{"compound": "Pb5S3Te2", "space_group": "#139", "system": "(110) biaxial strain, ε = +1.5%", "method": "PET-MAD-S 1.6 (machine-learned potential)", "atomic volume [A^3/atom]": 31.0}
{"compound": "YNbO4", "space_group": "Cmmm", "method": "r²SCAN", "formation energy from the elements [eV per atom]": -3.35}
{"compound": "WLa2O6", "space_group": "#121", "method": "AM05", "calculated minimum direct energy gap [eV]": 4.168}
{"compound": "Ni12Fe3Mn", "space_group": "#123", "system": "(001) biaxial strain, ε = -1.6%", "method": "MEAM (force field)", "strain energy per atom [meV/atom]": 5.094, "mean in-plane stress σ∥ (positive = tensile) [GPa]": -4.646}